Calculations on one He atom in amorphous As2Se3 (at one cell's bottleneck, centred 2.15 Å from the nearest atom of the undisturbed glass, closest contact He to Se 2.62 Å) with rev-vdW-DF2 on r2SCAN+rVV10 geometries (remark: not checked against measurements; a learned potential made the glass; the top is approximate, as no saddle converged) yield a barrier to permeation (highest point of the easiest path through the glass, relative to the free gas) of 0.48 eV and a barrier to diffusion (highest point of the easiest path through the glass, relative to the lowest site) of 0.43 eV. Calculations on the reaction ZrI* + 3 F* → Zr vacancy + ZrF3I(g) at a top Zr atom (originally bonded to 6 F) on amorphous-state ZrF4 (lateral cell area of 1.39 nm²) with RPBE//r2SCAN+rVV10 (remark: not checked against measurements; one site of one small amorphous model) yield a desorption energy of the etch product of 1.20 eV.